{"compound": "KAu2P", "space_group": "#122", "system": "(001) biaxial strain, ε∥ = +1.5%, ε⊥ = 0", "method": "TPSS", "remark": "doubtful", "hole mass (harmonic mean over directions) [m_e]": 0.296, "energy relative to the unstrained cell [meV/atom]": 2.327, "mean in-plane stress, positive in tension [GPa]": 0.779}